Calculated properties

Mo(PhEt) adsorbed on Mo(111), PhEt: ethylbenzene | rev-vdW-DF2 | shortest bond from adsorbate Mo to surface Mo 2.60 Å | longest C-C bond length within the adsorbate 1.53 Å | longest Mo-C bond length within the adsorbate 2.35 Å
α-cristobalite SiO2(101) with 4.9 single silanols per nm², C atom (in a molecule with no bond to the surface; bonded to H, O and C) of intact adsorbed MeCHO, coverage 0.61 per nm² | HSE06 ΔSCF on r2SCAN+rVV10 geometries (remark: not checked against measurements; at best metastable, as a reacted form is lower; less sure, as electrons probably drifted into a level that the hole pulls down) | core-level C 1s binding-energy shift (relative to C bonded to H, O and C in gaseous MeCHO) 0.35 eV
amorphous In-Ga mixed oxide with a molar In-to-Ga ratio of 3:1, O atom (bonded to 2 In and 1 Ga; 2.90 Å from the defect) at an O vacancy (charge +2; the missing O was bonded to 3 In and 1 Ga; nearest metals In at 2.2 Å, Ga at 2.3 Å, In at 2.3 Å, In at 2.8 Å and Ga at 3.1 Å) | HSE06 on r2SCAN geometries (remark: such values missed their lab check; a learned potential made the glass) | quadrupole coupling C_Q of ¹⁷O 5.87 MHz
bare Ru(0001), reaction HfCl4 → HfCl3* + Cl* at a full inhibitor layer of butanoic acid (bound by nPrCOOH → C4H7O2* + ½ H2; 6.3 per nm²), 1.57 nm² cell, gas at 10 Pa | transition-state theory on rev-vdW-DF2//r2SCAN+rVV10 (remark: not checked against measurements; from a constrained structure, not a true saddle; the inhibitors move aside, over an unknown barrier; with estimated vibrations) | Arrhenius activation energy of the reaction from the adsorbed state (250 °C) 3.06 eV | log10 of the rate constant of the reaction from the adsorbed state in s⁻¹ (250 °C) -17.5 | log10 of the reaction probability per collision (250 °C) -32.2
Pca2_1 HfO$_2$ (100) slab in vacuum (6 cation layers), polar along c, 1 × (2 N in place of 3 O) on each face of the 25 Å² cell | HSE06 on r2SCAN+rVV10 geometries (remark: this method missed its lab check; the k-mesh can miss a band edge) | ionisation energy (from the bulk band edge, mean of both faces) 8.59 eV
rhombohedral ordered PbZr$_{0.5}$Ti$_{0.5}$O$_3$ [No. 160], Ru-on-Ti substitution ($\mathrm{Ru_{Ti}}$) | DD-RSH-CAM | zero phonon line (hole capture at charge -1) 2.22 eV | relaxation energy (hole capture at charge -1) 0.84 eV | mean phonon energy (hole capture at charge -1) 77 meV | classical barrier to nonradiative capture (hole capture at charge -1) 0.57 eV | emission peak if radiative (hole capture at charge -1) 1.38 eV | emission width at 300 K (hole capture at charge -1) 0.63 eV
low-density non-crystalline InGaZnO$_4$ (mass density 5.24 g/cm³), O atom (bonded to 2 In, 1 Ga and 1 Zn; 2.96 Å from the defect) at interstitial H (charge -1; as H on metal; nearest metals Zn at 1.7 Å, Zn at 1.8 Å, Zn at 2.9 Å, In at 3.0 Å and Ga at 3.6 Å) | HSE06 on r2SCAN geometries (remark: such values missed their lab check; a learned potential made the glass; usually not the lowest form at this charge; includes a lasting rearrangement of the glass; the sign means little, as η is near 1) | quadrupole coupling C_Q of ¹⁷O -2.30 MHz
the reaction cyclo[CH(SiH2)CHCHCHCH]* → (Cp)* + SiH2* on Si-terminated IrSi(011) (axes b < a < c) | harmonic transition-state theory on r2SCAN+rVV10//rev-vdW-DF2 (remark: the same calculation in rev-vdW-DF2 missed its lab check on barriers; the saddle is mainly another motion than the bond's breaking) | log10 of the forward rate constant in s⁻¹ (200 °C) 6.3 | log10 of the forward rate constant in s⁻¹ (300 °C) 7.5 | log10 of the forward rate constant in s⁻¹ (400 °C) 8.3 | log10 of the backward rate constant in s⁻¹ (300 °C, per site at unit coverages) 9.1
titanium–tellurium neutral-atom pair in isolation, lowest-energy state found, separate α and β spatial orbitals | scalar-relativistic r2SCAN | expectation value of S² (0.25 Å apart) 2.02 | expectation value of S² (0.3 Å apart) 2.01 | expectation value of S² (0.35 Å apart) 0.03 | expectation value of S² (0.4 Å apart) 0.67 | expectation value of S² (0.45 Å apart) 2.01 | expectation value of S² (0.5 Å apart) 0.00
magnesium oxide, Zr-on-Mg substitution ($\mathrm{Zr_{Mg}}$), defect charge +2, concentration 1e20 cm⁻³, carrier-phonon scattering not included | HSE06 (partly with r2SCAN force constants) + T-matrix and Boltzmann transport (remark: the same calculation in r2SCAN missed its lab check on dopants that give free carriers; the defect's scattering is probably a little low) | reduction of the lattice thermal conductivity at 300 K 27 % | added thermal resistivity at 300 K 6.7 m K/kW
4H-silicon carbide, F-on-C substitution ($\mathrm{F_{C}}$), 4H phase, 1×10²⁰ cm⁻³ defects on C h sites, charge state +3, without free-carrier scattering, orientationally averaged | HSE06 (partly with r2SCAN force constants) + T-matrix and Boltzmann transport (remark: the same calculation in r2SCAN missed its lab check on dopants that give free carriers; the defect's scattering is probably a little low; rough, as a distortion around the defect is nearly unstable) | lattice thermal conductivity at 300 K (free paths limited by boundaries to 20 nm) 26.3 W/(m K) | lattice thermal conductivity at 300 K (free paths limited by boundaries to 100 nm) 57.8 W/(m K) | lattice thermal conductivity at 300 K (free paths limited by boundaries to 1000 nm) 99.6 W/(m K)
amorphous Al2O3 with 7.2 OH per nm², isopropoxodimethylaluminium adsorbed on a full inhibitor layer of aniline (bound by aniline + OH* → C6H6N* + H2O; 4.5 per nm²), 1.11 nm² cell | transition-state theory on optB88-vdW//r2SCAN+rVV10 (remark: not checked against measurements; one patch of a glass that a learned potential made; the slab has a lower form; with estimated vibrations) | log10 of the rate constant of molecular desorption in s⁻¹ (150 °C) 10.6 | log10 of the rate constant of molecular desorption in s⁻¹ (250 °C) 12.0 | log10 of the rate constant of molecular desorption in s⁻¹ (350 °C) 12.9